Calculated properties

SevenNet-l3i5 (machine-learned potential) gives In2S2Te [Immm] an incompressibility of 34 GPa.
DFT (LDA) predicts that I-WCu2S4 (remark: doubtful: it includes the strain energy of another functional's geometry) has a heat of formation of -0.51 eV per atom.
DFT-PBEsol gives Ta7V [Pmmm] (-0.8% biaxial strain in the (100) plane) a density of states N(E) averaged over approximately EF ± 0.2 eV of 1.402 states/eV per atom, a strain-induced change in total energy of 1.566 meV/atom and a ⟨σ∥⟩ (tension positive) of -1.959 GPa.
DFT-HSE06 gives W3Mo3Si2 [R32] (biaxially strained by +1% in the (0001) plane) a volume of 14.7 Å³/atom.
PET-MAD-S 1.6+D3(BJ) (machine-learned potential) predicts that NbP2 [C2/m] (biaxially strained by +3% in the (001) plane) has a volume of 16.4 Å³/atom.
DFT (LDA) predicts that MnRuGe [P63/mmc] has a magnetic moment of 0.84 μB/atom.
DFT-r2SCAN predicts that Pd2Fe5Mn [Pmmm] (biaxially strained by -1% in the (001) plane) has a volume of 13.2 Å³/atom.
WC gives Pt3CoFe2 [P2/m] a calculated energy band gap of 0.00 eV.
HISS gives Al5NiCoTi4 [Pm] a calculated energy band gap of 0.00 eV.
DFT-HSE06 gives Zn6Mg2SeSTe6 [Cm] a calculated direct gap Eg,dir of 2.223 eV.
DFT (LDA) gives Ag2Au [P-3m1] a density of states N(E) averaged over approximately EF ± 0.2 eV of 0.275 states/eV per atom and a ⟨vF⟩ of 12.82 10⁵ m/s.
DFT-r2SCAN predicts that LiPt5 [P4/mmm] has a volume of 14.7 Å³/atom.
BEEF-vdW predicts that AlNi2Ba2 [Immm] has a density of states N(E) averaged over approximately EF ± 0.2 eV of 0.834 states/eV per atom.
rev-vdW-DF2 predicts that Nb2MnS4Se2 [P3m1] (non-spin-polarized) has a density of states N(E) averaged over approximately EF ± 0.4 eV of 0.791 states/eV per atom.
DFT-r2SCAN predicts that Zr4Ag3Pd5Sn4 [P-43m] has a calculated energy band gap of 0.00 eV.
RPA@r2SCAN gives RhSi2 [Fm-3m] a heat of formation of -0.40 eV per atom.
MACE-MPA-0 (machine-learned potential) gives Cu5Pd4 [Immm] a heat of formation of -0.09 eV per atom.
DFT-r2SCAN gives Ni5Au3 [I-4m2] (ferromagnetically ordered) a magnetic moment of 0.39 μB/atom.
MACE-MPA-0 (machine-learned potential) gives GaPt2Sc [Cmcm] a lowest optical phonon frequency at Γ (imaginary shown as negative) of 60.42 cm-1.
HSE06+D3(BJ) gives C18H14O2Se2 [P-1] (+1.5% biaxial strain in the (010) plane) a calculated direct gap Eg,dir of 1.545 eV.
SCAN+rVV10 gives GeSb4Se7 [P-3m1] (+1% uniaxial strain along [1-100]) (remark: doubtful: the gap is so narrow that the bands may be crossed or inverted) a calculated energy band gap of 0.11 eV.
WC predicts that SiSn [P63mc] (biaxially strained by +2% in the (0001) plane) has a volume of 28.2 Å³/atom.
DFT-r2SCAN gives C6H8Cl2N2Pd [P2/c] a calculated energy band gap of 1.53 eV.
DFT-PBEsol gives Zr5HfN6 [P-62m] (lattice fixed to that of HfZr5O6) a density of states N(E) averaged over approximately EF ± 0.4 eV of 0.504 states/eV per atom, a GH of 86.77 GPa, a modulus of elasticity (Hill average) of 231.9 GPa, an elastic modulus C11 of 312.4 GPa, an elastic modulus C12 of 222.8 GPa and an elastic modulus C13 of 148.2 GPa.